MoSTe (space group R3m) by PBE0@PBE => computed minimum direct band gap 2.493 eV